{"formula": "gaseous MoO2S⁺", "case": "doublet, cation of: dioxosulfidomolybdenum", "xc": "ωB97X-D3(BJ)", "harm. freq. (mode 1/6, ascending) [cm^-1]": 186, "harm. freq. (mode 2/6, ascending) [cm^-1]": 203, "harm. freq. (mode 3/6, ascending) [cm^-1]": 358, "harm. freq. (mode 4/6, ascending) [cm^-1]": 486, "harm. freq. (mode 5/6, ascending) [cm^-1]": 1073, "harm. freq. (mode 6/6, ascending) [cm^-1]": 1126}
{"formula": "amorphous InGaZnO4", "case": "In atom (neighbours O at 2.08, 2.10, 2.11, 2.17, 2.24 and 2.31 Å; nearest metal Ga at 3.09 Å; 4.02 Å from the defect) at an O vacancy (charge +1; the missing O was bonded to 2 In and 1 Ga; nearest metals In at 2.1 Å, In at 2.2 Å, Ga at 3.0 Å, In at 3.2 Å and Ga at 3.5 Å)", "xc": "LAK on r2SCAN geometries", "remark": "not checked against measurements; a learned potential made the glass; it may ionize in a larger cell; the isotropic part lacks core polarization; this form is never the stable one in HSE06", "isotropic hyperfine parameter a for In-115 [MHz]": 89.0, "¹¹⁵In hyperfine interaction along the principal axis of weakest coupling [MHz]": 86.0, "¹¹⁵In HFCC (intermediate-magnitude principal component) [MHz]": 87.0, "¹¹⁵In hyperfine interaction along the principal axis of strongest coupling [MHz]": 94.0}
{"formula": "unsupported 5-cation-layer Hf₀.₅Zr₀.₅O₂ (111) slab cleaved from the monoclinic P21/c phase", "case": "Hf and Zr in alternate planes, with 1 NH3 taken up on each face per 49 Å² cell", "xc": "r2SCAN+rVV10", "remark": "not checked against measurements", "⟨M–O⟩ bond length of 4-coordinated surface O atoms [Å]": 2.21, "mean QTAIM charge of surface O with 4 nearest-neighbour cations [e]": -1.35}
{"formula": "gas-phase reaction SeH(NEtMe) → Se + HNEtMe", "xc": "transition-state theory on ωB97M(2)//PBE0-D3(BJ)", "remark": "not checked against measurements; the products need a change of spin", "log10 k∞ (s⁻¹) at 200 °C": -2.5, "log10 k∞ (s⁻¹) at 300 °C": 0.2, "log10 k∞ (s⁻¹) at 400 °C": 2.1}